Simulation summary

barium titanium arsenide Ba$_4$TiAs$_4$ (P4$_2$/nmc)
functional: r2SCAN+rVV10
enthalpy of formation: -1.34 eV per atom

YNpO$_4$(OH)$_2$ (P$\bar{1}$)
functional: r2SCAN meta-GGA
enthalpy of formation: -2.47 eV per atom